Simulation summary

According to rSCAN, Ta2W2C3N [Fmm2] (remark: doubtful: it includes the strain energy of another functional's geometry) has a ΔH$_{mix}$ relative to TaWN$_{2}$ (Pmm2) and TaWC$_{2}$ (Pmm2) of -139.7 meV per atom.